DFT results

C2N2Te3 [Pnma] was studied in r2SCAN+D3(BJ), where its mean electron effective mass equals 0.64 m_e. tetragonal Pb2TiSiO6 [P4/mmm] was studied in HSE, where its computed band gap equals 1.97 eV.